DFT results

| formula | symmetry | theory | result |
|---|---|---|---|
| B$_4$CO$_4$ | I$\bar{4}$ | r2SCAN meta-GGA | calculated least direct gap 6.41 eV |
| CsNa$_3$TiO$_4$ | P$\bar{1}$ | HSE06 hybrid DFT | calculated least direct gap 5.25 eV; calculated band gap with spin-orbit coupling 5.13 eV |
| Rb$_2$SrPuO$_6$ | Fm$\bar{3}$m | r2SCAN meta-GGA | calculated least direct gap 0.71 eV; calculated band gap with spin-orbit coupling 0.42 eV |
| Sr$_2$SnO$_2$S$_2$ | C2/m | HSE06 hybrid DFT | calculated least direct gap 3.68 eV; calculated band gap with spin-orbit coupling 3.48 eV; calculated least direct gap with spin-orbit coupling 3.69 eV |
| BaCdAsI | R$\bar{3}$m | HSE06 hybrid DFT | calculated least direct gap 1.20 eV; calculated band gap with spin-orbit coupling 1.09 eV; calculated least direct gap with spin-orbit coupling 1.09 eV |
| Sr$_2$(Se$_2$O$_5$)(SeO$_3$) | P$\bar{1}$ | HSE06 hybrid DFT | calculated least direct gap 4.98 eV; calculated band gap with spin-orbit coupling 4.94 eV |
| Mn$_3$GeCl$_8$ | R$\bar{3}$m | r²SCAN+U+rVV10 | calculated least direct gap 3.80 eV |
| BaTiPoO$_6$ | P$\bar{3}$1c | r2SCAN meta-GGA | calculated least direct gap 1.83 eV; calculated band gap with spin-orbit coupling 1.84 eV |
| K2ReI4Cl2 | C2/m | HSE06 hybrid DFT | calculated least direct gap 2.29 eV |
| MnN$_2$S$_2$ | P$\bar{1}$ | r²SCAN+rVV10 | calculated least direct gap 0.67 eV |
| Pb2HIO6 | P1 | HSE06 hybrid DFT | calculated least direct gap 4.32 eV; calculated band gap with spin-orbit coupling 3.90 eV; calculated least direct gap with spin-orbit coupling 4.05 eV |
| Ca$_6$N$_3$H$_2$Br | P$\bar{3}$m1 | HSE06 hybrid DFT | calculated least direct gap 3.11 eV; calculated band gap with spin-orbit coupling 3.11 eV |
| Mg$_2$CdWN$_4$ | Pmn2$_1$ | r2SCAN meta-GGA | calculated least direct gap 3.18 eV; calculated band gap with spin-orbit coupling 2.87 eV |
| C13H22B2N2Zn | P-1 | HSE06 hybrid DFT | calculated least direct gap 5.11 eV; calculated band gap with spin-orbit coupling 5.04 eV |
| Fr$_2$Ga$_2$As$_2$Se | C2/m | HSE06 hybrid DFT | calculated least direct gap 1.30 eV; calculated band gap with spin-orbit coupling 0.97 eV; calculated least direct gap with spin-orbit coupling 1.21 eV |
| Li2TiCl6 | R-3 | HSE06 hybrid DFT | calculated least direct gap 3.44 eV; calculated band gap with spin-orbit coupling 3.39 eV |